Calculated properties

MS-B86bl predicts that BiSb₁₁Te₁₂ (C2/m) (far pair) (remark: doubtful: it includes the strain energy of another functional's geometry) has an interaction energy of the pair (negative for attraction) of 0.001 eV.
DFT-HSE06 gives Sr₄N₂HBr (R-3m) a theoretical widest gap near the Fermi level of 2.895 eV and a theoretical gap between filled and empty levels of 2.895 eV.
DFT-r2SCAN predicts that Bi_W in Cr₂Ti₂WC₅ (R-3m) (1 in 4) has a substitution energy of 7.92 eV.
r2SCAN+D3(BJ) predicts that Sn_In in In₂Al₃P₅ (C2) (1 in 6) has a substitution energy of 1.68 eV.
DFT-r2SCAN predicts that CoCu₄Al₅ (C2/m) has a lattice constant a of 11.91 Å, a lattice constant b of 3.997 Å, a lattice constant c of 6.691 Å, a density of 5.566 g/cm³, a mean distance to the nearest neighbour of 2.429 Å and a β of the conventional cell of 122.9 °.
DFT-r2SCAN gives Ti₃Mn₄Cr (Im-3m) (remark: doubtful) a formation energy of 0.06 eV per atom.
DFT (LDA) predicts that S_O (site 3 of 6) in BaV₃O₈ (P2₁/m) (1 in 32) has a net spin moment of the cell of 4 μB and a largest spin moment on one atom of 0.799 μB.
DFT-HSE06 predicts that S substituting for O (4-fold site) in MgCuVO4 (Cmcm) (1 in 16) has a lattice constant a of 5.894 Å, a lattice constant b of 8.627 Å, a lattice constant c of 6.397 Å, a mean distance from the doped site to its nearest neighbour of 2.151 Å and a change in volume per atom of 4.832 %.
DFT-r2SCAN gives Cd5HgS3Se3 (Cm) a lattice constant a of 15.70 Å, a lattice constant b of 4.257 Å and a lattice constant c of 10.12 Å.
DFT-HSE06 predicts that Mg₆MnGa₂ (10-10) (P-62m) (6.9 Å film) (remark: not the ground state; doubtful: it includes the strain energy of another functional's geometry) has a surface energy of 0.70 J/m².
DFT-r2SCAN gives Si_P (3-fold site) in CsCdInP₂ (C2/m) (1 in 12) a substitution energy of 2.05 eV.
HISS predicts that Y₂PtIn (110) (P4/mmm) (7.5 Å film) (remark: doubtful) has a density of states within about 0.2 eV of the Fermi level of 0.779 states/eV per atom.
r2SCANh predicts that neutral Se_Te in Ge₄S₂SeTe (R3m) (32-atom cell) has a theoretical widest gap near the Fermi level of 0.718 eV and a theoretical gap between filled and empty levels of 0.718 eV.
DFT (LDA) predicts that the (110) surface of Y4AgAl3 (P4/mmm) (12.6 Å film) (remark: doubtful: it includes the strain energy of another functional's geometry) has a surface energy of 1.36 J/m².
DFT-PBEsol gives barium hexafluorostannate (R-3m) a median energy of the optical transitions of 12.75 eV.
DFT-HSE06 gives SrTe₂ (100) (I4/mcm) (3.5 Å film) a theoretical smallest direct gap of 1.584 eV.